{"formula": "second intermediate in the aqueous cleavage of the B-O bond of B(OH)2-OSi(OH)3 (a cluster model of borosilicate glass) by acid hydrolysis with H3O⁺", "case": "2 further explicit waters, etchant at 1 mol/L, associative path; at this point: adduct", "xc": "B3LYP-D4/C-PCM", "B-O distance (bond to the leaving group) [Å]": 1.573}
{"formula": "first transition state in the aqueous cleavage of the B-O bond of B(OH)2-OSi(OH)3 (a cluster model of borosilicate glass) by OH⁻", "case": "1 further explicit water, etchant at 1 mol/L, associative path; at this point: B-O forms and 2 H transfers", "xc": "B3LYP-D4/C-PCM", "B-O distance (bond to the leaving group) [Å]": 1.449, "magnitude of the imaginary frequency [cm-1]": 778, "B-O distance (forming bond) [Å]": 1.595, "angle between the forming bond and the bond to the leaving group [degrees]": 104}